Simulation summary

Calculations on GeSi5 (Pm) (+1.2% shear strain between [010] and [001]) with PBEsol yield an average nearest-neighbour interatomic distance of 2.358 Å, a shortest Ge–neighbor distance in the first coordination shell of 2.382 Å and a maximum first-shell bond length around germanium of 2.395 Å. With PBEsol, we obtain for KLaHfSnO6 (P4mm) (under biaxial strain of +3.6% in the (001) plane, other dimensions fixed) an average nearest-neighbour interatomic distance of 2.235 Å, a shortest O–neighbor distance in the first coordination shell of 2.034 Å and a maximum first-shell bond length around oxygen of 2.130 Å. With PBE, we obtain for MgGeO3 (R-3) (on the lattice of MgTiO3) an average nearest-neighbour interatomic distance of 1.951 Å and an average distance from the Ge site to its 3 nearest neighbors of 1.920 Å. With PBEsol, we obtain for Li3Cu4NbO8 (C2/m) (ε = +2.4% along [001], all other strain components zero) an average nearest-neighbour interatomic distance of 1.992 Å, a shortest O–neighbor distance in the first coordination shell of 1.945 Å and a maximum first-shell bond length around oxygen of 2.237 Å. With r2SCAN, we obtain for In3Al3N4As2 (P3m1) (under biaxial strain of +1.5% in the (0001) plane, other dimensions fixed) an average nearest-neighbour interatomic distance of 2.127 Å, a shortest As–neighbor distance in the first coordination shell of 2.355 Å and a maximum first-shell bond length around arsenic of 2.668 Å. With PBEsol, we obtain for HgZnPI (Pmm2) (+2% biaxial strain in the (001) plane, other dimensions held) an average nearest-neighbour interatomic distance of 2.493 Å, a shortest Zn–neighbor distance in the first coordination shell of 2.349 Å and a maximum first-shell bond length around zinc of 2.349 Å. Calculations on CdSnO2 (P4/nmm) (lattice parameters set to MgSnO2 values) with PBE+D3(BJ) yield an average nearest-neighbour interatomic distance of 2.204 Å and an average distance from the Cd site to its 4 nearest neighbors of 2.194 Å. Calculations on TiCrB (P-62m) (on the lattice of TiCrP) with PBE yield an average nearest-neighbour interatomic distance of 2.403 Å and a mean radius of the first coordination shell around the boron site of 2.452 Å.